Computed values

Crystal & Case & Functional & Remark & Result \\
\hline
InGaZnO$_4$ in the amorphous phase & O atom (bonded to 3 Ga and 1 Zn; 3.23 Å from the defect) at interstitial H (charge -1; as a hydroxyl; nearest metals Ga at 2.5 Å, Zn at 2.7 Å, In at 3.0 Å, In at 3.2 Å and Zn at 3.6 Å) & LAK on r2SCAN geometries & such values missed their lab check; a learned potential made the glass; metals trap two of the electrons, and in HSE06 such forms are almost never as stable as charge +1; includes a lasting rearrangement of the glass & quadrupole coupling C_Q of ¹⁷O 2.21 MHz \\
a-SiO$_2$ slab with a surface OH concentration of 4.1 per nm² & reaction O-H* + SiH3(NiPr2) → O-SiH2(NiPr2)* + H2 (first ligand exchange), cell area 1.45 nm² & r2SCAN+rVV10 & not checked against measurements; includes a rearrangement after desorption; one patch of a glass that a learned potential made & desorption energy of the gaseous product -0.20 eV \\
amorphous HfO$_2$ bearing 6.7 OH groups per square nanometer & surface O atom (bonded to 3 Hf, and to Al of the adsorbate; 2.9 Å below the adsorbate-free surface's top heavy atom) beside intact adsorbed AlMe2(OiPr), adsorption density 0.84 nm⁻² & r2SCAN ΔSCF on r2SCAN+rVV10 geometries & its lab check passed, but had no case like this; one small patch, and a learned potential made the glass & core-level O 1s binding energy (from the vacuum level of the adsorbate-free surface, calibrated to one measured line) 535.22 eV; core-level O 1s binding-energy shift (relative to the substrate's own line) 0.87 eV; initial-state part of the O 1s shift (relative to the substrate's own line) 0.62 eV; final-state (screening) part of the O 1s shift (relative to the substrate's own line) 0.25 eV \\
Ru(0001) (clean surface) & reaction [C4H10O3P]H* + MoO2Cl2 → [C4H10O3P]MoOCl2(OH)* at a full inhibitor layer of butylphosphonic acid (bound by BuPO3H2 → PC4H10O3* + ½ H2; 5.7 per nm²), supercell area 1.57 nm², p$_{gas}$ = 10 Pa & transition-state theory on r2SCAN+rVV10 & not checked against measurements; a chelated product may be lower; a product has no bond to the surface, and might desorb; an inhibitor lifts off the surface, over an unknown barrier; an unconfirmed saddle; its electronic state is in doubt; the adsorbed precursor is ionized, so this holds only at about one per cell; the product can fall back, so it assumes a further step that takes 1 s; the reference layer relaxed to a lower form; with estimated vibrations & log10 of the net rate per site in s⁻¹, ignoring competing reactions (250 °C) -15.4; log10 of the net rate per site in s⁻¹, ignoring competing reactions (400 °C) -15.0; log10 of the net rate per site in s⁻¹, ignoring competing reactions (550 °C) -14.7 \\